Calculated properties

At the PBEsol ΔSCF on r2SCAN+rVV10 geometries level, a C atom (in C6H16HfN2O; bonded to 3 H and N; one of 2 alike) of the adsorbed product of the step O-Hf(NEtMe)3* + O → O-HfO(NEtMe)2* + NEtMe (earlier: Hf(NEtMe)4 binds at O-H and loses NEtMe as HNEtMe) on (101) face of alpha-cristobalite SiO2 carrying 4.9 hydroxyls per square nanometre as single silanols (surface coverage 0.61 nm⁻²) (remark: not checked against measurements; the product may have lower forms) shows a C 1s binding-energy shift relative to gas-phase Hf(NEtMe)4 (C bonded to 3 H and N), averaged over 4 atoms of this kind of 0.58 eV.
According to PBEsol ΔSCF on r2SCAN+rVV10 geometries, a C atom (bonded to 2 H, N and C; one of 4 alike) of intact adsorbed Zr(NEtMe)4 on bare NiSi(010), in the setting Pnma, whose b is the shortest axis (coverage 0.44 per nm²) (remark: not checked against measurements; the thin slab distorts; the surface is metastable, as it has a lower form; partly dissociated, with a bond stretched by over 18%; a charge-transfer final state, so the main line may lie higher) has a core-level C 1s binding-energy shift (relative to C bonded to 2 H, N and C in gaseous Zr(NEtMe)4, after adding the adsorbate-free surface's work function) of 0.03 eV.
According to PBEsol ΔSCF on r2SCAN+rVV10 geometries, a C atom (bonded to 2 H, N and C; C-N 1.46 Å, C-C 1.53 Å; one of 3 alike) of intact adsorbed Hf(NEtMe)4 on bare β-Si3N4(0001) (coverage 0.67 per nm²) (remark: not checked against measurements; the surface is metastable, as it has a lower form; partly dissociated, with a bond stretched by over 18%) has a C 1s core-level shift with respect to C bound to 2 H, N and C in gaseous TEMAH of 0.45 eV.
According to HSE06 ΔSCF on r2SCAN+rVV10 geometries, a C atom (bonded to 3 H and N; C-N 1.47 Å; one of 3 alike) of intact adsorbed HfCp(NMe2)3 on F-covered Si(100)-p(2×1) with all dimers doubly occupied (one F per dimer Si) (surface coverage 0.85 nm⁻²) (remark: not checked against measurements; partly dissociated, with a bond stretched by over 18%; at best metastable, as a reacted form is lower) has a BE(C 1s) − BE(C 1s of C bound to 3 H and one N in gas-phase HfCp(NMe2)3) of 0.61 eV.
According to r2SCAN ΔSCF on r2SCAN+rVV10 geometries, a C atom (in C6H17HfN2O; bonded to 2 H, N and C; one of 2 alike) of the adsorbed product of the step O-Hf(NEtMe)3* + H2O → O-Hf(NEtMe)2(OH)* + HNEtMe (earlier: Hf(NEtMe)4 binds at O-H and loses NEtMe as HNEtMe) on non-crystalline Ta2O5 carrying 4.7 OH per nm² of surface (surface coverage 0.79 nm⁻²) (remark: not checked against measurements; one small patch, and a learned potential made the glass; the surface is metastable, as it has a lower form; the product may have lower forms) has a C 1s core-level shift with respect to C bound to 2 H, N and C in gaseous TEMAH of -0.82 eV, a ΔE_IS(C 1s) relative to C bonded to 2 H, N and C in gaseous Hf(NEtMe)4 of 0.05 eV and a final-state term of the C 1s CLS (total minus initial-state part) relative to C bonded to 2 H, N and C in gaseous TEMAH of -0.87 eV.
According to PBEsol ΔSCF on r2SCAN+rVV10 geometries, a C atom (bonded to H and 2 C, and to Rh of the surface; one of 4 alike) of intact adsorbed CpH on bare Rh(111) (coverage 1.01 per nm²) (remark: not checked against measurements) has a core-level C 1s binding-energy shift (relative to C bonded to H and 2 C in gaseous CpH, a mean over 4 such atoms, after adding the adsorbate-free surface's work function) of -1.14 eV.
At the PBEsol ΔSCF on r2SCAN+rVV10 geometries level, a C atom (in C4H10AlO; bonded to H, O and 2 C) of the adsorbed product of the step O-H* + AlMe2(OiPr) → O-AlMe(OiPr)* + CH4 on hydroxylated monoclinic ZrO2(001), with 7.5 bridging OH per nm² (coverage 0.93 per nm²) (remark: not checked against measurements; the product may have lower forms) shows a C 1s core-level shift with respect to C bound to H, O and 2 C in gas-phase dimethylaluminum isopropoxide of -0.96 eV.
At the PBEsol ΔSCF on r2SCAN+rVV10 geometries level, a C atom (in a molecule with no bond to the surface; bonded to 2 C and F; one of 2 alike) of intact adsorbed hexafluorobutadiene on non-crystalline Al2O3 carrying 7.2 OH per nm² of surface (surface coverage 0.90 nm⁻²) (remark: not checked against measurements; one small patch, and a learned potential made the glass; the surface is metastable, as it has a lower form) shows a ΔE_B(C 1s) relative to C(2 C, F) in gaseous C4F6 of -1.46 eV.
At the PBEsol ΔSCF on r2SCAN+rVV10 geometries level, a C atom (in C5H7CuO2; bonded to H and 2 C) of the adsorbed product of the step Cu(acac)2 → Cu(acac)* + acac* on bare Ir(111) slab (surface coverage 0.98 nm⁻²) (remark: not checked against measurements; the product may have lower forms; the hole is probably overscreened in this small cell; a charge-transfer final state, so the main line may lie higher) shows a XPS chemical shift of C 1s vs. C bonded to 4 H in CH4(g) (adsorbate-free surface work function added) of -1.22 eV.
At the r2SCAN ΔSCF on HSE06 geometries level, a C atom (bonded to 3 Si at 1.79 to 1.80 Å; 2.0 Å from the defect's centre; 5.9 Å into the 4H-SiC from the interface at the C face (000-1) of 4H-SiC) at a Si vacancy (charge -2; spin moment 2 μB; 3.8 Å into the 4H-SiC from the interface at the C face (000-1) of 4H-SiC) in a stack of 4H-SiC slab with SiO2-covered polar surfaces (remark: atoms' shifts narrowly missed their lab check; one small model of the interface; the mean of any spin-split line) shows a C 1s core-level shift relative to the same atom in the defect-free structure of -2.57 eV.
At the PBEsol ΔSCF on r2SCAN+rVV10 geometries level, a C atom (bonded to H and 2 C, and to 3 Co of the surface) of intact adsorbed CoCp2 on bare Co(0001) slab (surface coverage 1.19 nm⁻²) (remark: not checked against measurements; partly dissociated, with a bond stretched by over 18%; at best metastable, as a reacted form is lower) shows a XPS chemical shift of C 1s vs. C bonded to 4 H in CH4(g) (adsorbate-free surface work function added) of -1.07 eV.
At the r2SCAN ΔSCF on r2SCAN+rVV10 geometries level, a C atom (bonded to 2 F, and to 2 Ru of the surface) of intact adsorbed CF2 on Ru(0001), with a full layer of H in fcc hollows (coverage 0.99 per nm²) (remark: not checked against measurements; at best metastable, as a reacted form is lower; a bond of the surface opens) shows a XPS chemical shift of C 1s vs. C bonded to 2 F in CF2(g) (adsorbate-free surface work function added) of -6.13 eV, an initial-state C 1s binding energy shift (vs. C bound to 2 F in gaseous CF2, work function of the adsorbate-free surface added) of -0.37 eV and a final-state (FS) term of the C 1s CLS (ref. C bound to 2 F in CF2 gas, adsorbate-free surface WF added) of -5.76 eV.
At the PBEsol ΔSCF on r2SCAN geometries level, B on C's site next to S on C's site in C [Fd-3m] (charge +1, atom: C with 3 C at 1.53 to 1.54 Å and 1 S at 1.70 Å, 1.7 Å from the defect) (remark: such values missed their lab check; one k-point can split like atoms by about 0.3 eV) shows a ΔE_B(C 1s) relative to the perfect crystal of 1.78 eV.
According to PBEsol ΔSCF on r2SCAN+rVV10 geometries, a C atom (bonded to 2 H, N and C, and to W of the surface) of intact adsorbed Hf(NEtMe)4 on bare W(110) slab (surface coverage 0.67 nm⁻²) (remark: not checked against measurements) has a core-level C 1s binding-energy shift (relative to C bonded to 2 H, N and C in gaseous Hf(NEtMe)4, after adding the adsorbate-free surface's work function) of -0.34 eV.
At the r2SCAN ΔSCF on r2SCAN+rVV10 geometries level, a C atom (bonded to H, 2 C and Mg; C-C 1.42 Å, C-Mg 2.31 Å; one of 5 alike) of intact adsorbed MgCp2 on fluorinated monoclinic HfO2(-111), with 18.3 F per nm² (coverage 0.76 per nm²) (remark: not checked against measurements; the surface is metastable, as it has a lower form; partly dissociated, with a bond stretched by over 18%; a bond of the surface opens) shows a C 1s binding energy shift relative to C bonded to H, 2 C and Mg in gas-phase MgCp2 of 0.65 eV, a C 1s initial-state shift with respect to C bound to H, 2 C and Mg in the gas-phase MgCp2 molecule of 1.40 eV and a final-state effect on the C 1s BE shift, referenced to C bonded to H, 2 C and Mg in the gas-phase MgCp2 molecule of -0.75 eV.
According to r2SCAN ΔSCF on r2SCAN+rVV10 geometries, a C atom (bonded to H, 2 C and Hf; one of 5 alike) of intact adsorbed HfCp(NMe2)3 on bare Cu2O(111) (coverage 0.81 per nm²) (remark: not checked against measurements; another termination may be more stable; the surface is metastable, as it has a lower form; partly dissociated, with a bond stretched by over 18%; less sure, as electrons probably drifted into a level that the hole pulls down) has a C 1s chemical shift ΔE_b against C with H, 2 C and Hf neighbours in HfCp(NMe2)3 vapour of 0.27 eV and a ΔE_FS, final-state contribution to the C 1s BE shift relative to C bonded to H, 2 C and Hf in gaseous CpHf(NMe2)3 of -1.14 eV.